The reaction O-H* + HfCl4 → O-HfCl3* + HCl at a full inhibitor layer of ethanol (bound by EtOH + OH* → C2H5O* + H2O; 5.4 per nm²), less one molecule per cell, on amorphous Al2O3 with 7.2 OH per nm² (1.11 nm² cell) was studied in r2SCAN+rVV10 (remark: one patch of a glass that a learned potential made; the slab has a lower form), where its QTAIM charge of the reacting O atom at the transition state equals -1.54 e, its QTAIM charge of the reacting H atom at the transition state equals 0.42 e, its QTAIM charge of the reacting Hf atom at the transition state equals 2.56 e and its QTAIM charge of the reacting Cl atom at the transition state equals -0.41 e.
Within r2SCAN+rVV10, the reaction O-[C5H13O2Si]* + Mo(NtBu)2(NMe2)2 → O-Mo(NtBu)2(NMe2)* + [C5H13O2Si]NMe2 (Mo(NtBu)2(NMe2)2 = bis(tert-butylimido)bis(dimethylamido)molybdenum) at a full inhibitor layer of trimethoxy(propyl)silane (bound by Si(nPr)(OMe)3 + H* → SiC5H13O2* + CH4O; 2.8 per nm²), less one molecule per cell, on amorphous SiO2 with 4.1 OH per nm² (1.45 nm² cell) (remark: an unconfirmed saddle; one patch of a glass that a learned potential made; the slab has a lower form) is found to have a QTAIM charge of the reacting O atom at the transition state of -1.58 e, a QTAIM charge of the reacting Si atom at the transition state of 3.19 e, a QTAIM charge of the reacting Mo atom at the transition state of 2.27 e and a QTAIM charge of the reacting N atom at the transition state of -1.42 e.